Simulation summary

1. Mn2AsO6 [P1, triclinic]: r²SCAN+U net magnetic moment 0.00 μB per atom
2. RbHgCl3 [C2/m, monoclinic]: r²SCAN+rVV10 net magnetic moment 0.00 μB per atom
3. MoSi2-type Hf2Cu [I4/mmm, tetragonal]: DFT (PBE) net magnetic moment 0.00 μB per atom
4. Rb6SrS4 [P63mc, hexagonal]: r2SCAN meta-GGA net magnetic moment 0.00 μB per atom
5. FePd5H [Cm]: r2SCAN meta-GGA net magnetic moment 0.66 μB per atom
6. CdMnBr4 [R-3m, rhombohedral]: r²SCAN+rVV10 (remark: the magnetic order is undecided) net magnetic moment 0.00 μB per atom
7. Ca5Ni2B4N6 [C2]: DFT (PBE) net magnetic moment 0.00 μB per atom
8. Sr3Si2As4 [C2/c]: r2SCAN meta-GGA net magnetic moment 0.00 μB per atom